Simulation summary

[PBEsol ΔSCF on r2SCAN+rVV10 geometries] bare (001) surface of monoclinic HfO₂, surface Hf atom (bonded to 4 O, and to O of the adsorbate; 0.9 Å below the adsorbate-free surface's top heavy atom) beside reacted Si(OEt)4 (split into C6H15O3Si (on Hf and O) and C2H5O (on Hf)), adsorbed at a surface density of 0.95 × 10¹⁴ per cm² (remark: its lab check passed, but had no case like this; the surface is metastable, as it has a lower form; its calibration, in a metal, may not carry over; other products may be lower; less sure for a transition metal in a compound): core-level Hf 4f7/2 binding energy (from the vacuum level of the adsorbate-free surface, calibrated to one measured line) = 21.97 eV